{"compound": "(100) O1 Te1 V1 surface", "space_group": "Cmmm", "system": "d_slab = 12.8 Å", "method": "PBE", "work function [eV]": 5.0}